## Zr3Si2As4 (space group Pmmn), (001) surface
RPBE results
DFT (RPBE) adsorption energy for H*: -0.23 eV